Simulation summary

At the DFT (LDA) level, Pt$_5$W [R32, no. 155] (remark: doubtful: it includes the strain energy of another functional's geometry) shows a ΔH$_f$ of -0.18 eV/atom.
According to hybrid DFT (HSE06), Ta$_3$Ba$_4$NaO$_{12}$ [Im$\bar{3}$m, no. 229] has a ΔH$_f$ of -2.99 eV/atom.
According to PET-OMat-S (machine-learned potential), RhNiSi4 [R-3m] has a ΔH$_f$ of -0.42 eV/atom.
According to DFT (r2SCAN), WSb$_2$S [C2/m, no. 12] has a ΔH$_f$ of -0.29 eV/atom.
According to r2SCAN+D3(BJ)-ATM, carlfriesite (CaTe$_3$O$_8$) has a ΔH$_f$ of -1.58 eV/atom.
At the MACE-MPA-0 (machine-learned potential) level, PtKO$_6$I [P312, no. 149] shows a ΔH$_f$ of -0.90 eV/atom.
According to SevenNet-l3i5 (machine-learned potential), SnGe3Se3Te [R3m] has a ΔH$_f$ of -0.24 eV/atom.
At the DFT-PBEsol level, Ru$_2$Y$_2$Tb$_3$O$_{12}$ [C2/m, no. 12] shows a ΔH$_f$ of -2.80 eV/atom.
At the DFT (r2SCAN) level, CuFrF$_3$ [I4/mcm, no. 140] shows a ΔH$_f$ of -2.25 eV/atom.
According to DFT-PBEsol, Pd6NiAl2 [Fmmm] has a ΔH$_f$ of -0.57 eV/atom.
At the hybrid DFT (HSE06) level, Ta$_3$Se$_4$ [P6$_3$/m, no. 176] (remark: doubtful: it includes the strain energy of another functional's geometry) shows a ΔH$_f$ of -0.88 eV/atom.
According to SevenNet-l3i5 (machine-learned potential), In$_3$La$_4$ [R$\bar{3}$, no. 148] has a ΔH$_f$ of -0.45 eV/atom.
At the DFT-PBEsol level, NbTaTi$_2$C$_4$ [P4mm, no. 99] shows a ΔH$_f$ of -0.83 eV/atom.
According to DFT (r2SCAN), Cd$_3$Zn$_3$Mg$_4$Se$_8$Te$_2$ [Cm, no. 8] (remark: doubtful: it includes the strain energy of another functional's geometry) has a ΔH$_f$ of -0.95 eV/atom.
According to rVV10, CeH2P2O6 [P-3m1, trigonal] has a ΔH$_f$ of -2.18 eV/atom.
At the MS1 level, Sr3PbO5 [P-43m] shows a ΔH$_f$ of -2.14 eV/atom.
According to SevenNet-0 (machine-learned potential), RuSr$_3$O$_5$ [Immm, no. 71] has a ΔH$_f$ of -2.23 eV/atom.
At the DFT-PBEsol level, Sn$_2$Ba$_2$S$_3$O$_3$ [Fmmm, no. 69] shows a ΔH$_f$ of -1.54 eV/atom.